Simulation summary

Crystal, Symmetry, Functional, Calculated blueshift of the absorption onset from the bandgap [eV], Absorption threshold for vertical transitions at α = 10 μm⁻¹ [eV], α at 589 nm (direct transitions only) [per μm], Maximum theoretical PV efficiency for a 0.5-micrometer-thick absorber (direct absorption only) [%]
PbGa2O5, Cmcm, r²SCAN shifted to the HSE06 gap, 0.68, 3.43, 0.00, 4.7